Calculated properties

CrMn3Ge4 [R3], -3.6% uniaxial strain along [0001], other dimensions held
functional: PET-OMat-S (machine-learned potential)
E$_{strained}$ − E$_{unstrained}$: 13.58 meV/atom
uniaxial tensile stress (negative in compression): -8.600 GPa

HfSn$_{3}$O$_{8}$ [#47], +4.5% biaxial strain in the (010) plane, other dimensions held
functional: DFT (PBEsol)
E$_{strained}$ − E$_{unstrained}$: 73.14 meV/atom
direction-averaged in-plane stress σ$_{ip}$ (positive for tension): 19.33 GPa

In$_{4}$AlGa$_{3}$N$_{7}$P [#6], +1.5% biaxial strain in the (001) plane
functional: GFN1-xTB (tight binding)
E$_{strained}$ − E$_{unstrained}$: 2.625 meV/atom
direction-averaged in-plane stress σ$_{ip}$ (positive for tension): 1.759 GPa

MgCd$_{2}$Se$_{3}$ [#4], +1% uniaxial strain along [010]
functional: PET-OMAD-S (machine-learned potential)
E$_{strained}$ − E$_{unstrained}$: 0.312 meV/atom
uniaxial tensile stress (negative in compression): 0.372 GPa

In$_{2}$GaAlO$_{6}$ [#8], +3% biaxial strain in the (001) plane, other dimensions held
functional: SevenNet-0 (machine-learned potential)
E$_{strained}$ − E$_{unstrained}$: 18.31 meV/atom
direction-averaged in-plane stress σ$_{ip}$ (positive for tension): 7.693 GPa

MnP-type VAs [Pnma], +3% biaxial strain in the (010) plane, other dimensions held
functional: MACE-MPA-0 (machine-learned potential)
E$_{strained}$ − E$_{unstrained}$: 24.28 meV/atom
direction-averaged in-plane stress σ$_{ip}$ (positive for tension): 7.648 GPa

Cu$_{2}$O [#224], +2.4% biaxial strain in the (110) plane, other dimensions held
functional: DFT (PBEsol)
remark: doubtful
E$_{strained}$ − E$_{unstrained}$: 10.72 meV/atom

BaSrSi4 [P2/m], +1.5% biaxial strain in the (010) plane, other dimensions held
functional: PET-MAD-S 1.6 (machine-learned potential)
E$_{strained}$ − E$_{unstrained}$: 3.859 meV/atom
direction-averaged in-plane stress σ$_{ip}$ (positive for tension): 1.639 GPa

Ru$_{2}$CoNiSi$_{8}$ [#12], -1% biaxial strain in the (001) plane
functional: MACE-MPA-0 (machine-learned potential)
E$_{strained}$ − E$_{unstrained}$: 2.154 meV/atom
direction-averaged in-plane stress σ$_{ip}$ (positive for tension): -2.388 GPa

Ga$_{3}$AlN$_{4}$ [#156], -2.25% uniaxial strain along [0001], other dimensions held
functional: GFN1-xTB (tight binding)
E$_{strained}$ − E$_{unstrained}$: 4.106 meV/atom
uniaxial tensile stress (negative in compression): -4.647 GPa

cubic GeTe [#225], +1.5% biaxial strain in the (001) plane
functional: MACE-MPA-0 (machine-learned potential)
E$_{strained}$ − E$_{unstrained}$: 5.239 meV/atom
direction-averaged in-plane stress σ$_{ip}$ (positive for tension): 1.989 GPa

CoNi$_{4}$Si$_{10}$ [#139], -2% uniaxial strain along [100]
functional: SevenNet-l3i5 (machine-learned potential)
E$_{strained}$ − E$_{unstrained}$: 1.121 meV/atom
uniaxial tensile stress (negative in compression): -1.312 GPa

In$_{4}$AsPSb$_{2}$ [#6], +2% uniaxial strain along [100]
functional: PET-OMAD-S (machine-learned potential)
E$_{strained}$ − E$_{unstrained}$: 1.363 meV/atom
uniaxial tensile stress (negative in compression): 0.743 GPa

SnSi$_{5}$Ge$_{6}$ [#25], +1.5% uniaxial strain along [010], other dimensions held
functional: SevenNet-0 (machine-learned potential)
E$_{strained}$ − E$_{unstrained}$: 1.451 meV/atom
uniaxial tensile stress (negative in compression): 1.303 GPa

SiO$_{2}$ [#33], +0.75% shear strain between [100] and [010]
functional: MACE-MPA-0 (machine-learned potential)
E$_{strained}$ − E$_{unstrained}$: 0.067 meV/atom
shearing stress (τ): 0.189 GPa

CaB$_{2}$SnO$_{6}$ [#148], -0.5% biaxial strain in the (10-10) plane
functional: DFT (PBE)
E$_{strained}$ − E$_{unstrained}$: 0.492 meV/atom
direction-averaged in-plane stress σ$_{ip}$ (positive for tension): -1.047 GPa